DFT results

Zn4Ru2Sc3 in C2/m; PET-OMat-S (machine-learned potential); arithmetic mean of the Voigt and Reuss shear moduli: 32.21 GPa; aggregate Young's modulus Y (VRH): 86.67 GPa; isotropic Poisson ratio (VRH): 0.345; polycrystalline longitudinal elastic wave velocity vl: 4.607 km s⁻¹; transverse elastic wave velocity in the polycrystal: 2.238 km s⁻¹; ΘD (elastic): 290.2 K
CaLaMn4Ge4 in P4/mmm; DFT (r2SCAN) (remark: doubtful); arithmetic mean of the Voigt and Reuss shear moduli: 52.21 GPa; aggregate Young's modulus Y (VRH): 126.4 GPa; C11: 136.8 GPa; C12: 30.23 GPa; C13: 46.18 GPa; C33: 138.2 GPa
In4Au4PdNi3Pt4 in I4mm; PET-OMat-S (machine-learned potential); arithmetic mean of the Voigt and Reuss shear moduli: 26.09 GPa; aggregate Young's modulus Y (VRH): 73.83 GPa; C11: 155.7 GPa; C12: 134.6 GPa; C13: 142.7 GPa; C33: 152.9 GPa
Al2Ba2O5 in P4/mmm; DFT (r2SCAN); arithmetic mean of the Voigt and Reuss shear moduli: 79.74 GPa; aggregate Young's modulus Y (VRH): 201.3 GPa; C11: 209.1 GPa; C12: 154.0 GPa; C13: 70.67 GPa